Computed values

Formula; Case; Method; Remark; Pair interaction energy at an interatomic distance of 1.2 Å [eV]; Pair interaction energy at an interatomic distance of 1.3 Å [eV]; Pair interaction energy at an interatomic distance of 1.4 Å [eV]; Pair interaction energy at an interatomic distance of 1.5 Å [eV]; Pair interaction energy at an interatomic distance of 1.6 Å [eV]; Pair interaction energy at an interatomic distance of 1.8 Å [eV]
isolated Hf⁰–Pb⁰ atom pair; lowest-energy electronic solution found, vs. two non-interacting atoms; scalar-relativistic CCSD(T); "not checked against measurements; lacks spin-orbit coupling, which matters here"; 142.6; 95.04; 63.56; 42.38; 27.87; 11.23